rhombohedral CsRbO in R3m, (112̄0) surface plane, 4.1 Å slab | DFT (r2SCAN) | surface energy 0.21 J/m2
monoclinic Zr₃Zn₄In₂ in C2/m, (001) surface plane, 14.7 Å slab | DFT (PBEsol) | surface energy 1.43 J/m2
tetragonal Y₂Au₂Bi in P4/mbm, (101) surface plane, 10.3 Å slab | PET-OMat-S (machine-learned potential) | surface energy 0.88 J/m2
Ni3Al in Pmmn, (100) surface, 8.1 Å film | DFT (r2SCAN) | surface energy 2.10 J/m2